First-principles data

Task: estimate the HSE06 hybrid DFT result for a neutral vacant arsenic site (site 2 of 3) in tetragonal magnesium arsenide (P4<sub>2</sub>/nmc, No. 137) (40 atoms/cell).
Answer: calculated maximum gap around the Fermi energy 0.971 eV and calculated occupied-unoccupied gap 0.000 eV
Experimentally, undoped Mg3As2 (cubic, Ia-3) has a band gap of 2.6 eV.

Task: estimate the GGA-PBE result for the trigonal TaGeSi (0001) surface (P3<sub>2</sub>12, No. 153) (8.9 Å thick film).
Answer: surface energy γ 2.00 J/m^2

Task: estimate the GGA-PBE result for the orthorhombic SnSrS<sub>3</sub> (010) surface (Pnma, No. 62) (3.9 Å thick film).
Answer: E<sub>vac</sub> − E<sub>VBM</sub> 6.51 eV

Task: estimate the PBE+D3(BJ) result for In6Se5S (Cm).
Answer: direction-averaged hole mass m<sub>h</sub> (harmonic mean) 0.120 m_e

Q: What does vdW-DF-cx give for chromium incorporated on the molybdenum sublattice in orthorhombic ordered W<sub>0.5</sub>Mo<sub>0.5</sub>Si<sub>2</sub> (Fddd, No. 70) (substituted fraction x = 1/4) (remark: doubtful: it includes the strain energy of another functional's geometry)?
A: The substitution energy E<sub>sub</sub> is 0.65 eV.

Q: What does GGA-PBEsol give for the cubic PtBaSi (001) surface (P2<sub>1</sub>3, No. 198) (6.6 Å thick film)?
A: The calculated band gap is 0.00 eV.

Q: What does r2SCAN+D3(BJ) give for cubic ordered Na<sub>1.75</sub>Li<sub>0.25</sub>Se (P-43m, No. 215)?
A: The cell volume per atom is 24.4 Å3/atom.

Task: estimate the HSE06@PBE result for a 2D sheet of trigonal WSeTe (P-3m1, No. 164) (1 monolayer).
Answer: calculated band gap 1.93 eV

Task: estimate the r2SCAN+rVV10 result for a neutral vacant carbon site (site 3 of 3) in monoclinic Si<sub>5</sub>C<sub>3</sub>Ge<sub>2</sub> (Cm, No. 8) (30-site supercell, all Δμ = 0 relative to the elemental phases) (remark: doubtful: it includes the strain energy of another functional's geometry).
Answer: energy of formation -1.02 eV

Task: estimate the GGA-PBEsol result for rhombohedral indium fluoride (R-3c, No. 167).
Answer: static relative permittivity 6.3

Task: estimate the SevenNet-0 (machine-learned potential) result for manganese incorporated on the vanadium sublattice in cubic Laves phase V<sub>2</sub>Zr (substituted fraction x = 1/16).
Answer: substitution energy E<sub>sub</sub> -0.85 eV

Q: What does GGA-PBE give for the (100) surface of ScGaO3 (Pnma) (8.1 Å film)?
A: The ⟨d<sub>NN</sub>⟩ is 1.948 Å, the film thickness (nucleus to nucleus) is 7.074 Å and the minimum atomic pair distance r<sub>min</sub> is 1.890 Å.

Q: What does GGA-PBEsol give for sulfur incorporated on the nitrogen sublattice (next to 3 Hf and 3 Nb) in trigonal Nb<sub>2</sub>TaHfN<sub>4</sub> (P3m1, No. 156) (substituted fraction x = 1/16)?
A: The unit-cell parameter a is 3.009 Å, the cell length c is 11.16 Å, the average of the 6 shortest interatomic distances from the doping site is 2.348 Å and the change in cell volume per atom is 2.916 %.

Q: What does MEAM (force field) give for the (111) surface of Co (Fm-3m) (10.2 Å film)?
A: The surface energy γ is 2.09 J/m^2.
As measured, Co (Fm-3m) has a mean surface energy of 1.95 J/m² (solid at melting point).

Task: estimate the PET-OMat-S (machine-learned potential) result for orthorhombic TiZrHf<sub>2</sub>O<sub>8</sub> (C222, No. 21).
Answer: formation energy referenced to the I-4m2 phases of HfTiO<sub>4</sub> and HfZrO<sub>4</sub> 4.990 meV/atom

Task: estimate the TPSS result for chlorine incorporated on the sulfur sublattice in tetragonal zirconium silicon sulfide (P4/nmm, No. 129) (substituted fraction x = 1/8) (remark: doubtful: it includes the strain energy of another functional's geometry).
Answer: substitution energy E<sub>sub</sub> 0.93 eV